{"compound": "ZrCo4Al5", "space_group": "P4/mmm", "method": "GGA-PBEsol", "density of states within about 0.2 eV of the Fermi level [states/eV per atom]": 0.465}
{"compound": "Hg2Cd4S5Se", "space_group": "P3m1", "method": "GGA-PBEsol", "calculated smallest direct gap [eV]": 0.147}
{"compound": "Mo2W2Se3Te5", "space_group": "P3m1", "method": "r2SCAN+rVV10", "lattice constant a [Å]": 3.454, "lattice constant c [Å]": 27.58, "density [g/cm³]": 8.358, "mean distance to the nearest neighbour [Å]": 2.635, "shortest distance from W to its first shell of neighbours [Å]": 2.558, "longest distance from W to its first shell of neighbours [Å]": 2.720}
{"compound": "Hf4NbS8Te2", "space_group": "P3m1", "method": "optB86b-vdW", "density of states within about 0.4 eV of the Fermi level [states/eV per atom]": 0.318}
{"compound": "Pd9AgBi2", "space_group": "P4/mmm", "method": "GGA-PBEsol", "volume [Å³ per atom]": 16.2}
{"compound": "Cu2UAs2", "space_group": "P-3m1", "method": "WC", "net magnetic moment [μB per atom]": 0.40}
{"compound": "C9H9ClO3", "space_group": "P21", "system": "at 2 GPa", "method": "rVV10", "remark": "doubtful", "mean electron effective mass [electron masses]": 4.89}
{"compound": "AsSeF", "space_group": "P6_3mc", "method": "GGA-PBEsol", "density [g/cm³]": 4.941, "mean distance to the nearest neighbour [Å]": 2.396, "lattice constant a [Å]": 3.570, "lattice constant c [Å]": 10.53, "mean distance from the As site to its 3 nearest neighbours [Å]": 2.319}
{"compound": "InB7P6As2", "space_group": "P3m1", "method": "DFT-LDA", "density of states within about 0.4 eV of the Fermi level [states/eV per atom]": 0.114}
{"compound": "Cu2SiS2Se", "space_group": "Imm2", "method": "r2SCAN meta-GGA", "remark": "doubtful", "hole mass (harmonic mean over directions) [m_e]": 1.101}
{"compound": "C34H22S4", "space_group": "C2/m", "method": "rVV10", "calculated band gap [eV]": 0.90}
{"compound": "Co2Nb3TiSi4", "space_group": "C2", "method": "r2SCAN meta-GGA", "density [g/cm³]": 6.635, "mean distance to the nearest neighbour [Å]": 2.395, "lattice constant a [Å]": 6.169, "lattice constant b [Å]": 7.745, "lattice constant c [Å]": 6.167, "β of the conventional cell [°]": 109.0}
{"compound": "ZnPt3Sr2Ge4", "space_group": "P-4m2", "method": "HSE06 hybrid DFT", "density of states within about 0.2 eV of the Fermi level [states/eV per atom]": 0.320}
{"compound": "SnTi2Se6", "space_group": "C2/m", "method": "r2SCAN+rVV10", "volume [Å³ per atom]": 24.4}
{"compound": "Al3Co3Nb2TaLi3", "space_group": "P1", "method": "r2SCAN meta-GGA", "volume [Å³ per atom]": 13.4}
{"compound": "Ag7Mo", "space_group": "I4/mmm", "method": "r2SCAN meta-GGA", "remark": "not the ground state", "formation energy [eV per atom]": 0.34}